First-principles data

Formula  Symmetry  System  Theory  Remark  Anisotropic component (A∥ − A_iso)/2 of the ⁹¹Zr hyperfine tensor [MHz]
monoclinic zirconium(IV) oxide  -  Zr self-interstitial, charge +1, spin 1/2, about C1 symmetry, nucleus: Zr with 7 O at 2.13 to 2.44 Å and 2 Zr at 2.57 to 2.76 Å, part of the defect and with the most spin  DD-PBE0 on HSE06 geometries  hardly checked against measurements for such a metal; the orbital term is left out, and may be large; the isotropic part lacks core polarization  -18.3
hafnium zirconate  Pc  oxygen divacancy, polar orthorhombic phase, Hf and Zr in alternate (001) planes, charge -1, spin 1/2, on the O site with 2 Hf and 2 Zr at a mean 2.19 Å and the O site with 2 Hf and 2 Zr at a mean 2.19 Å, about C1 symmetry, nucleus: Zr with 5 O at 2.12 to 2.28 Å, with the most spin  PBEsol on HSE06 geometries  hardly checked against measurements for such a metal; this charge is never the stable one; the orbital term is left out, and may be large; the isotropic part lacks core polarization  8.78